Calculated properties

compound & space group & method & formation energy per atom [eV/atom] \\
\hline
Tc$_{2}$C & P6$_{3}$/mmc & r²SCAN & -0.09 \\